MnV3(PO4)4 (space group Pm) by r²SCAN+U => d_NN(P–O) 1.49 Å, d_NN(V–O) 1.91 Å, d_NN(Mn–O) 1.98 Å
La2Pt2Ag (space group P4/mbm) by DFT-r2SCAN (remark: metallic, and in good metals electrons carry most of the heat) => Pugh's ratio B/G 3.59, longitudinal sound velocity v_L 3.32 km/s, v_t 1.50 km/s, mean acoustic wave velocity 1.69 km/s, Debye temperature (Θ_D) 174 K, minimum lattice thermal conductivity κ_min 0.42 W/m-K
Rb2CrH5 (space group P4/mmm) by DFT-r2SCAN => electron occupation of the 4p subshell per rubidium atom 6.0, DOS-weighted average of E − E_VBM over occupied Rb 4p states -9.94 eV, electron occupation of the 3d subshell per chromium atom 4.8, DOS-weighted average of E − E_VBM over occupied Cr 3d states -0.64 eV, electron occupation of the 1s subshell per hydrogen atom 1.4, DOS-weighted average of E − E_VBM over occupied H 1s states -1.43 eV
Ni7RhPt2 (space group P-1) by DFT-r2SCAN => average volume per atom 12.1 Å³/atom
ZrGaAl6 (space group Cmmm) by DFT-r2SCAN => C11 161 GPa, C12 71.7 GPa, C13 78.0 GPa, C22 164 GPa, C23 45.9 GPa, C33 127 GPa
PtGe2 (space group Cmce) by DFT-r2SCAN => bulk modulus 135 GPa
Ba4US6 (space group R-3c) by r²SCAN+rVV10 => ⟨V_Bader⟩(Ba) 27.6 Å3, ⟨V_Bader⟩(U) 19.0 Å3, ⟨V_Bader⟩(S) 32.8 Å3
RbPSe3 (space group P3121) by r²SCAN+rVV10 => m_e* (DOS) 0.50 m0, effective density of states in the conduction band at room temperature 9e+18 per cm³, energy of the next conduction band above the lowest one 0.25 eV, effective mass of a hole (m*_h) 1.9 m0, hole DOS effective mass 5.4 m0, N_v at room temperature 3.1e+20 per cm³
Ta3Te4Se2 (space group P3m1) by r²SCAN+rVV10 => plasma frequency ω_p 1.82 eV, r.m.s. Fermi speed 2.84 ×10⁵ m/s, λ × ρ_0 44.5 ×10⁻¹⁶ Ω m², minimum plasma energy ħω_p 0.12 eV, largest intraband plasma frequency 2.22 eV, resistivity × MFP along the best axis 29.7 ×10⁻¹⁶ Ω m²
CaNi2Sb2 (space group C2/m) by DFT-r2SCAN => d_NN(Ni–Sb) 2.48 Å, d_NN(Ca–Sb) 3.24 Å
Cs4LaCe3Se8 (space group R-3m) by r²SCAN+rVV10 => ⟨V_Bader⟩(Cs) 38.9 Å3, ⟨V_Bader⟩(La) 22.5 Å3, ⟨V_Bader⟩(Ce) 21.8 Å3, ⟨V_Bader⟩(Se) 39.9 Å3
MgGeIrO6 (space group P-31c) by DFT-r2SCAN => Θ_CW -532 K
Au13Ga5 (space group Pm) by DFT-r2SCAN => average volume per atom 17.0 Å³/atom
Zr2CrCoIr2Al2 (space group P-4m2) by DFT-r2SCAN => C11 296 GPa, C12 86.6 GPa, C13 146 GPa, C33 200 GPa, C44 111 GPa, C66 67.0 GPa
ScNi5 (space group F-43m) by DFT-r2SCAN => interband ε_2 at 0.5 eV 98, interband ε_2 at 0.75 eV 78, interband ε_2 at 1 eV 61, interband ε_2 at 1.25 eV 43, interband ε_2 at 1.5 eV 35, interband ε_2 at 2 eV 23
YCuMg14O16 (space group P4/mmm) by r²SCAN + SOC => SOC-induced valence-band spin splitting 0.00 meV, spin-splitting parameter α of the valence band 0.00 eV Å, spin splitting of the conduction band 0.00 meV, spin-splitting strength α in the conduction band 0.00 eV Å
RbNiRhBr6 (space group P312) by r²SCAN+U+rVV10 => Rb-site V_zz -4.01 ×10²¹ V/m², asymmetry parameter of the electric field gradient at Rb 0.00, Rb NQCC (absolute value) 12.9 MHz, position of the highest-frequency peak in the rubidium NQR spectrum 6.47 MHz, Ni-site V_zz 0.49 ×10²¹ V/m², asymmetry parameter of the electric field gradient at Ni 0.00
Ca3Cu4Zn4 (space group Immm) by DFT-r2SCAN => Re(ε) at 633 nm -16, ε_2 at 633 nm 8.0
BaCo2(AsO4)2 (space group R-3) by r²SCAN+U => average QTAIM charge of Ba 1.70 e, average QTAIM charge of Co 1.45 e, average QTAIM charge of As 2.77 e, average QTAIM charge of O -1.27 e
YMg3Ag4 (space group P4/mmm) by DFT-r2SCAN => C11 119 GPa, C12 28.8 GPa, C13 58.5 GPa, C33 92.5 GPa, C44 37.7 GPa, C66 18.4 GPa
Sr4Pt3Cu (space group Pmm2) by DFT-r2SCAN => electronic density of states at the Fermi level N(E_F) 0.28 per eV per atom
CaZrNi2 (space group P4/mmm) by DFT-r2SCAN => enthalpy of formation -0.23 eV atom⁻¹
RbCuCl2 (space group R-3m) by DFT-HSE06 => theoretical bandgap 4.82 eV
CeCoSb2 (space group P4/nmm) by DFT-r2SCAN => Ce 5d projected DOS at the Fermi level (states/eV per Ce atom) 0.40, Ce 4f projected DOS at the Fermi level (states/eV per Ce atom) 2.39, Co 3d projected DOS at the Fermi level (states/eV per Co atom) 0.85, Sb 5s projected DOS at the Fermi level (states/eV per Sb atom) 0.026, Sb 5p projected DOS at the Fermi level (states/eV per Sb atom) 0.30
K2AgTaS4 (space group Fddd) by DFT-HSE06 => theoretical bandgap 3.41 eV
EuFe2B6 (space group Immm) by DFT-r2SCAN => electron occupation of the 2p subshell per boron atom 2.5, barycentre of the filled part of the B 2p band referenced to the Fermi energy -5.12 eV
LaIr2Al10 (space group Cmcm) by DFT-r2SCAN => interband ε_2 at 3 eV 19, interband ε_2 at 5 eV 10
Ni2RhS4 (space group P-1) by DFT-r2SCAN => C44 70.8 GPa, C55 57.4 GPa, C66 65.4 GPa, C14 -16.3 GPa, C15 18.4 GPa, C16 1.6 GPa
ScNiRu2Ga4 (space group R-3m) by DFT-r2SCAN => electron occupation of the 4s subshell per gallium atom 1.1, barycentre of the filled part of the Ga 4s band referenced to the Fermi energy -7.42 eV, electron occupation of the 4p subshell per gallium atom 2.1, barycentre of the filled part of the Ga 4p band referenced to the Fermi energy -4.04 eV
BaCoNb2O8 (space group P-1) by r²SCAN+U => m_e* (DOS) 14 m0, effective density of states in the conduction band at room temperature 1.3e+21 per cm³, separation between the lowest conduction band and the next one of the same spin 0.14 eV, effective mass of a hole (m*_h) 12 m0, hole DOS effective mass 15 m0, N_v at room temperature 1.5e+21 per cm³
La2Au3Ga4Sn (space group P-4m2) by DFT-r2SCAN => La 5d projected DOS at the Fermi level (states/eV per La atom) 0.62, La 4f projected DOS at the Fermi level (states/eV per La atom) 0.097, Au 5d projected DOS at the Fermi level (states/eV per Au atom) 0.080, Ga 4s projected DOS at the Fermi level (states/eV per Ga atom) 0.044, Ga 4p projected DOS at the Fermi level (states/eV per Ga atom) 0.26, Sn 5s projected DOS at the Fermi level (states/eV per Sn atom) 0.043
Y2Ir2Si (space group C2/c) by DFT-r2SCAN => average QTAIM charge of Y 1.70 e, average QTAIM charge of Ir -1.86 e, average QTAIM charge of Si 0.32 e